Simulation summary

According to MS-B86bl, Pd2 Pt1 Sn1 in P4/mmm (-1.5% isotropic strain within the (001) plane) has a mean Fermi velocity of 2.695 10⁵ m/s, an energy relative to the unstrained cell of 7.338 meV/atom and a mean in-plane stress, positive in tension of -4.626 GPa. At the hybrid DFT (HSE06) level, tellurium (Te) in P3121 (at p = 2 GPa) shows a theoretical smallest direct gap of 0.524 eV. Experimentally, Te (hexagonal, P3121) at ambient pressure has a band gap of 0.34 eV. At the r²SCAN+rVV10 level, Mn1 Pt5 in Cmmm shows a density of states within about 0.2 eV of the Fermi level of 0.796 states/eV per atom, a spin polarisation near the Fermi level of 20.49 % and a largest spin moment on one atom of 4.138 μB. According to optPBE-vdW, Al3 Cu3 Se8 Si1 in P-4 has a volume of 23 Å³ per atom.